Formula & Space group & experiment & Method & Remark & Result \\
\hline
MnFe3 & Pm-3m & - & PBE & doubtful & elastic constant C44 227.8 GPa; Poisson's ratio (Hill average) 0.259; longitudinal speed of sound in a polycrystal 7.538 km/s; transverse speed of sound in a polycrystal 4.301 km/s; elastic Debye temperature 650.4 K \\
MgCoO2 & R-3m & - & PET-OMat-S (machine-learned potential) & - & elastic constant C44 95.54 GPa; Poisson's ratio (Hill average) 0.214; longitudinal speed of sound in a polycrystal 7.547 km/s; transverse speed of sound in a polycrystal 4.553 km/s; elastic Debye temperature 703.1 K \\
Mn2Ir4HgGe & R-3m & - & SevenNet-l3i5 (machine-learned potential) & - & elastic constant C44 34.17 GPa; Poisson's ratio (Hill average) 0.397; longitudinal speed of sound in a polycrystal 3.413 km/s; transverse speed of sound in a polycrystal 1.409 km/s; elastic Debye temperature 193.4 K \\
rock-salt InP & Fm-3m & - & optB88-vdW & - & elastic constant C44 27.16 GPa \\
Sc2GaAlO6 & R3 & - & MACE-MPA-0 (machine-learned potential) & - & elastic constant C44 85.84 GPa; Poisson's ratio (Hill average) 0.303; longitudinal speed of sound in a polycrystal 8.235 km/s; transverse speed of sound in a polycrystal 4.375 km/s; elastic Debye temperature 661.8 K \\
bcc K & - & C44 = 1.9 GPa (300 K), Poisson's ratio = 0.35 (bcc, polycrystal, derived from measured elastic moduli), longitudinal speed of sound = 2600 m/s (bcc, 293 K), transverse speed of sound = 1.12 km/s (cubic, 0 K), Debye temperature = 99 K (average value) & PBE & - & elastic constant C44 2.59 GPa; Poisson's ratio (Hill average) 0.357; longitudinal speed of sound in a polycrystal 2.426 km/s; transverse speed of sound in a polycrystal 1.145 km/s; elastic Debye temperature 91.74 K \\
WMoAl10 & P312 & - & MACE-MPA-0 (machine-learned potential) & - & elastic constant C44 76.74 GPa \\
Pb3SnSTe3 & P4/mmm & - & SevenNet-l3i5 (machine-learned potential) & - & elastic constant C44 11.27 GPa; Poisson's ratio (Hill average) 0.276; longitudinal speed of sound in a polycrystal 3.007 km/s; transverse speed of sound in a polycrystal 1.672 km/s; elastic Debye temperature 173.2 K \\